Calculated properties

Mg2AgInSe4 (Cm) | HISS | calculated band-gap energy: 1.5 eV
Sc6RuSe2 (P-62m) | PBEsol | calculated band-gap energy: 0.0 eV
YAsS(010) slab (Pnma), d_slab = 5.7 Å | HISS | calculated band-gap energy: 0.0 eV
Ba2MgAu, (110) surface slab, approximately 8 Å thick, indexed in the ordered unit cell, with Ni on the outermost Au sites | rev-vdW-DF2 | calculated band-gap energy: 0.0 eV